Calculated properties

According to r2SCAN + one-dimensional multiphonon theory with HSE06 coupling, the C_Si–Cl_i pair in diamond cubic elemental silicon (spin-polarized, total moment 1 μB at charge state 0 and 0 μB at charge state -1, not the lowest-energy structure but a metastable one at charge state 0) (remark: it has rearranged away from the named sites; such values missed their lab check badly, and real capture can be far faster) has an electron capture cross-section σn at 300 K via direct multiphonon emission, defect charge q = 0 before capture of 1.6e-16 cm².

At the r2SCAN + one-dimensional multiphonon theory with HSE06 coupling level, the Mg_Hf defect in hafnium dioxide (Pca2_1, #29) (spin state with total moment 0 μB for defect charge 0 and 1 μB for defect charge -1) (remark: one charge is never the lowest (negative U); one vibration describes it poorly; other routes probably dominate; such values missed their lab check badly, and real capture can be far faster) shows a direct nonradiative multiphonon hole capture cross section at T = 300 K, initial charge state -1 of 4.7e-22 cm².

At the DD-r2SCAN + one-dimensional multiphonon theory with HSE06 coupling level, the Fe_Ti defect in anatase titanium(IV) oxide (I4_1/amd, #141) (spin state with total moment 3 μB for defect charge +1 and 4 μB for defect charge 0) (remark: the same atoms are lower as another defect; the host also self-traps holes; from an extrapolated curve; such values missed their lab check badly, and real capture can be far faster) shows a direct nonradiative multiphonon hole capture cross section at T = 300 K, initial charge state 0 of 9.1e-17 cm².

At the r2SCAN + one-dimensional multiphonon theory with HSE06 coupling level, P on N's site next to a vacancy of N in wurtzite GaN (P63mc) (net spin 0 μB at charge +3 and 1 μB at charge +2) (remark: one charge is never the lowest (negative U); one charge would lose its carrier to a band; other routes probably dominate; such values missed their lab check badly, and real capture can be far faster) shows an electron capture cross-section σn at 300 K via direct multiphonon emission, defect charge q = +3 before capture of 2e-20 cm².

According to HISS + one-dimensional multiphonon theory with HSE06 coupling, the C_Si–V_Si pair in 4H-carborundum (first defect on the hexagonal (h) and second on the cubic (k) Si site, net magnetic moment 3 μB when the charge is -1 and 2 μB when it is -2) (remark: the spin is unsure; from an extrapolated curve; such values missed their lab check badly, and real capture can be far faster) has an electron capture cross-section σn at 300 K via direct multiphonon emission, defect charge q = -1 before capture of 3.4e-19 cm².